Simulation summary

Q: What does HSE06+D3(BJ) give for rhombohedral TiNBr (R-3m, no. 166) (uniaxial [11-20] strain of -3%, laterally clamped)?
A: The computed electronic band gap is 1.27 eV.

Task: estimate the GGA-PBEsol result for monoclinic ordered EuHf0.5Zr0.5P2 (P2/m, no. 10) (remark: not the ground state).
Answer: computed electronic band gap 0.00 eV

Q: What does HISS give for hexagonal CuZrSn (P63mc, no. 186)?
A: The computed electronic band gap is 0.00 eV.

Q: What does HISS give for trigonal In4Al2N3Sb3 (P3m1, no. 156)?
A: The computed electronic band gap is 0.00 eV.